DFT results

an independent-particle absorption spectrum (r2SCAN+U+rVV10, shifted to HSE06's gap) predicts that MoPdAgCl6 [C2/m, monoclinic] (gap: HSE06, wavelength: 589, thickness: 500) has a calculated offset of the absorption edge above E_g of 0.33 eV, a 589 nm refractive index of 2.82 and an optical birefringence at 589 nm of 0.497.